First-principles data

- RbCdSbI6 in P312: r²SCAN+rVV10 quadrupole coupling size (I) 542 MHz, highest NQR line (I) 146 MHz
- Cm2O2S in P-3m1: r2SCAN quadrupole coupling size (S) 2.30 MHz, highest NQR line (S) 1.15 MHz
- maricite NaNiPO4 in Pnma: r²SCAN+U quadrupole coupling size (Ni) 32.5 MHz, highest NQR line (Ni) 18.7 MHz, field gradient Vzz (P) 0.75 ×10²¹ V/m², field gradient's asymmetry (P) 0.80
- BaLaMg2In2 in P-3m1: r2SCAN quadrupole coupling size (La) 14.8 MHz, highest NQR line (La) 3.17 MHz, field gradient Vzz (Mg) 1.52 ×10²¹ V/m², field gradient's asymmetry (Mg) 0.00, quadrupole coupling size (Mg) 7.29 MHz, highest NQR line (Mg) 2.19 MHz
- RbZnScCl6 in P-31c: r²SCAN+rVV10 quadrupole coupling size (Zn) 0.700 MHz, highest NQR line (Zn) 0.210 MHz, field gradient Vzz (Sc) 0.111 ×10²¹ V/m², field gradient's asymmetry (Sc) 0.00, quadrupole coupling size (Sc) 0.592 MHz, highest NQR line (Sc) 0.127 MHz
- HfZrAsP in P63mc: r2SCAN quadrupole coupling size (Zr) 12.0 MHz, highest NQR line (Zr) 3.59 MHz, field gradient Vzz (As) -0.61 ×10²¹ V/m², field gradient's asymmetry (As) 0.00, quadrupole coupling size (As) 4.58 MHz, highest NQR line (As) 2.29 MHz
- Pt2ZnIn2 in Immm: r2SCAN quadrupole coupling size (In) 126 MHz, highest NQR line (In) 20.8 MHz
- BaCuAgAs2 in I-4m2: r2SCAN quadrupole coupling size (As) 167 MHz, highest NQR line (As) 83.6 MHz
- Li2Cu2TeO6 in C2/m: r²SCAN+U quadrupole coupling size (Cu) 74.7 MHz, highest NQR line (Cu) 37.5 MHz, field gradient Vzz (Te) -5.66 ×10²¹ V/m², field gradient's asymmetry (Te) 0.70
- PaCrAl in C2/m: r2SCAN quadrupole coupling size (Al) 6.47 MHz, highest NQR line (Al) 1.79 MHz
- Ca2MgCu2 in C2/c: r2SCAN quadrupole coupling size (Mg) 3.58 MHz, highest NQR line (Mg) 0.970 MHz, field gradient Vzz (Cu) -2.73 ×10²¹ V/m², field gradient's asymmetry (Cu) 0.71, quadrupole coupling size (Cu) 14.5 MHz, highest NQR line (Cu) 7.86 MHz
- VCoNi2 in P4/mmm: r2SCAN quadrupole coupling size (Co) 15.2 MHz, highest NQR line (Co) 3.26 MHz, field gradient Vzz (Ni) -2.57 ×10²¹ V/m², field gradient's asymmetry (Ni) 0.40, quadrupole coupling size (Ni) 10.1 MHz, highest NQR line (Ni) 5.17 MHz